thermal ALD of Ru on Ru(0001) from Ru(CH2CHCHCH2)(PhEt), then H2O (doses: 10 Pa for 2 s then 100 Pa for 10 s, with 5 s purges, PhEt: ethylbenzene) was studied in a mean-field microkinetic model on r²SCAN+rVV10//rev-vdW-DF2 (worse than guessing on published processes) (remark: this model missed its lab check; the precursor already loosens a ligand as it lands; the model has no sink for the precursor's carbon, so any that stays limits growth; no sign that the precursor is stable), where its highest temperature of the ALD window (scanned from 50 to 400 °C) equals 400 °C. rhodium thermal ALD on the Rh(211) surface by alternating Rh(acac)(CO)₂ and N₂H₄ pulses (doses: 10 Pa for 2 s then 100 Pa for 10 s, with 5 s purges, acac: acetylacetonate) was studied in a mean-field microkinetic model on optB88-vdW//rev-vdW-DF2 (worse than guessing on published processes) (remark: this model missed its lab check; every site acts as a step edge in the model; the precursor already loosens a ligand as it lands; the model has no sink for the precursor's carbon, so any that stays limits growth; no sign that the precursor is stable; the window has gaps), where its highest temperature of the ALD window (scanned from 50 to 400 °C) equals 400 °C.